{"formula": "β-Ga2O3", "sg": "C2/m", "case": "Li on Ga's site next to a vacancy of O, on the O site with 3 Ga neighbours at a mean 1.91 Å and the Ga site with 6 O neighbours at a mean 2.00 Å, net spin 1 μB at charge -1 and 0 μB at charge -2, in a metastable form at charge -2", "xc": "DD-r²SCAN", "remark": "one charge is never the lowest (negative U); one vibration describes it poorly; such barriers missed their lab check, and real ones can be far lower", "classical electron trapping barrier from configuration-coordinate potential energy curves, defect charge -1 before capture [eV]": 0.02, "activation barrier for capture of an electron at charge -1, Marcus model [eV]": 0.05}
{"formula": "diamond cubic Si", "sg": "Fd-3m", "case": "Zn on Si's site next to interstitial O, net spin 0 μB at charge 0 and 1 μB at charge -1, in a metastable form at charge 0", "xc": "HISS", "remark": "from an extrapolated curve; such barriers missed their lab check, and real ones can be far lower", "classical electron trapping barrier from configuration-coordinate potential energy curves, defect charge 0 before capture [eV]": 0.02}
{"formula": "tetragonal rutile SnO₂", "case": "Cu_Sn defect, net spin 2 μB at charge -1 and 1 μB at charge -2", "xc": "HSE06", "remark": "such barriers missed their lab check, and real ones can be far lower", "classical electron trapping barrier from configuration-coordinate potential energy curves, defect charge -1 before capture [eV]": 0.04, "activation barrier for capture of an electron at charge -1, Marcus model [eV]": 0.04, "classical barrier to hole trapping by the defect in charge state -2, from configuration-coordinate curves [eV]": 0.87, "non-radiative hole-capture barrier by Marcus theory, starting from charge state -2 [eV]": 0.71}
{"formula": "wurtzite ZnO", "sg": "P63mc", "case": "Sn on Zn's site next to interstitial H, net spin 1 μB at charge +2 and 0 μB at charge +1", "xc": "HISS", "remark": "one charge is never the lowest (negative U); the pair isn't bound at some charges; from an extrapolated curve; such barriers missed their lab check, and real ones can be far lower", "classical electron trapping barrier from configuration-coordinate potential energy curves, defect charge +2 before capture [eV]": 0.31}
{"formula": "rock-salt MgO", "case": "Pd_Mg defect, net spin 1 μB at charge +1 and 2 μB at charge 0", "xc": "HISS", "remark": "from an extrapolated curve; such barriers missed their lab check, and real ones can be far lower", "classical barrier to hole trapping by the defect in charge state 0, from configuration-coordinate curves [eV]": 0.21}
{"formula": "alpha-quartz SiO₂", "case": "(Sn_Si–F_O) defect complex, net spin 1 μB at charge 0 and 0 μB at charge -1, in a metastable form at charge -1", "xc": "r2SCAN", "remark": "it has rearranged away from the named sites; such barriers missed their lab check, and real ones can be far lower", "classical electron trapping barrier from configuration-coordinate potential energy curves, defect charge 0 before capture [eV]": 0.82, "activation barrier for capture of an electron at charge 0, Marcus model [eV]": 0.51, "classical barrier to hole trapping by the defect in charge state -1, from configuration-coordinate curves [eV]": 2.24, "non-radiative hole-capture barrier by Marcus theory, starting from charge state -1 [eV]": 1.19}
{"formula": "wurtzite GaN", "sg": "P63mc", "case": "S on N's site next to a vacancy of N, net spin 0 μB at charge +2 and 1 μB at charge +1", "xc": "DD-r²SCAN", "remark": "the pair isn't bound at some charges; from an extrapolated curve; such barriers missed their lab check, and real ones can be far lower", "classical electron trapping barrier from configuration-coordinate potential energy curves, defect charge +2 before capture [eV]": 0.05}
{"formula": "rutile (TiO₂)", "case": "Ni_Ti defect, net spin 0 μB at charge 0 and 1 μB at charge -1", "xc": "r2SCAN", "remark": "the same atoms are lower as another defect; the spin is unsure; a lower electronic state was found; depends on the cell's size; the host also self-traps holes; such barriers missed their lab check, and real ones can be far lower", "classical barrier to hole trapping by the defect in charge state -1, from configuration-coordinate curves [eV]": 0.09, "non-radiative hole-capture barrier by Marcus theory, starting from charge state -1 [eV]": 0.08}
{"formula": "tetragonal SrTiO₃", "sg": "I4/mcm, tetragonal", "case": "Mo_Ti defect, net spin 1 μB at charge +1 and 2 μB at charge 0", "xc": "r2SCAN", "remark": "the carrier changes its orbital on the way; depends on the cell's size; may include a distortion of the host itself; such barriers missed their lab check, and real ones can be far lower", "classical electron trapping barrier from configuration-coordinate potential energy curves, defect charge +1 before capture [eV]": 0.07}
{"formula": "4H-SiC", "sg": "P6₃mc, hexagonal", "case": "(F_C–C_Si) defect complex, on the hexagonal site of Si and the quasi-cubic site of C, net spin 1 μB at charge 0 and 0 μB at charge -1", "xc": "DD-r²SCAN", "remark": "such barriers missed their lab check, and real ones can be far lower", "classical electron trapping barrier from configuration-coordinate potential energy curves, defect charge 0 before capture [eV]": 0.00, "activation barrier for capture of an electron at charge 0, Marcus model [eV]": 0.02}
{"formula": "monoclinic HfO₂", "case": "(Ti_Hf–Mg_Hf) defect complex, net spin 1 μB at charge -1 and 0 μB at charge -2", "xc": "HISS", "remark": "one charge is never the lowest (negative U); the carrier changes its orbital on the way; such barriers missed their lab check, and real ones can be far lower", "classical electron trapping barrier from configuration-coordinate potential energy curves, defect charge -1 before capture [eV]": 2.14, "activation barrier for capture of an electron at charge -1, Marcus model [eV]": 1.95}
{"formula": "diamond-cubic Ge", "sg": "Fd3̄m, cubic", "case": "(Va_Ge–P_Ge) defect complex, net spin 1 μB at charge 0 and 0 μB at charge -1", "xc": "HISS", "remark": "the spin is unsure; a lower electronic state was found; from an extrapolated curve; such barriers missed their lab check, and real ones can be far lower", "classical barrier to hole trapping by the defect in charge state -1, from configuration-coordinate curves [eV]": 0.08}